According to PBEsol, MgZn₃Se₄ (No. 6) (remark: without LO-TO splitting) has a highest Γ-point phonon frequency of 300 cm-1.
According to rVV10, Mg2Cl3Br (Pmm2) has a bulk elastic modulus of 19 GPa.
According to PBEsol, Sn₄S₅ (No. 87) (under biaxial strain of +2.4% in the (110) plane, other dimensions fixed) has a wavenumber of the lowest-lying optical phonon at the Brillouin zone centre (negative if imaginary) of 40.32 cm-1.
At the PBEsol level, MgCdSe₂ (No. 160) shows a ΔHf of -0.89 eV per atom.
According to PBEsol, Ge4SiC3 (P3m1) (remark: without LO-TO splitting) has a highest Γ-point phonon frequency of 998 cm-1.
At the r2SCAN level, InGa₃As₂Sb₂ (No. 38) shows a wavenumber of the lowest-lying optical phonon at the Brillouin zone centre (negative if imaginary) of 44.41 cm-1, an average lattice thermal conductivity at room temperature of 14.36 W/(m K) and a κl,avg (300 K, no isotope scattering) of 14.51 W/(m K).
At the LDA level, YZrF₆ (No. 225) shows a ΔHf of -3.89 eV per atom.
At the optB86b-vdW+SOC level, NbVBr6 (I4/mmm) shows a net magnetic moment μ of 0.00 Bohr magnetons per atom.
At the HSEsol+SOC level, Cr2MoVN4 (P3m1) (+2.4% biaxial strain in the (0001) plane) shows an average DOS within approximately ±0.2 eV of the Fermi level of 0.344 states/eV per atom, a ΔE vs. the undeformed cell of 24.03 meV/atom and an average in-plane stress (tensile positive) of 18.24 GPa.
According to HSE06, Cd₃Mg₃S₄Te₂ (No. 156) has a CBM effective mass of 0.20 m_e.
According to MACE-MPA-0 (machine-learned potential), Fe₂Cu₃ (No. 139) (remark: without LO-TO splitting) has a highest Γ-point phonon frequency of 226 cm-1.
At the r2SCAN+rVV10 level, TaWIr₆ (No. 123) shows an average DOS within approximately ±0.2 eV of the Fermi level of 0.396 states/eV per atom.